According to DFT (r2SCAN), Zr at the Σ11 (332)[1-10] symmetric tilt grain boundary in bcc Mo (one solute atom per 0.93 nm²) (remark: this method missed its lab check) has an E_seg,min (from a bulk Mo substitutional site, negative if bound) of -0.81 eV.